1. Sn$_2$Zn$_4$Ca$_3$ (#12): r2SCAN cell volume per atom 23 A^3/atom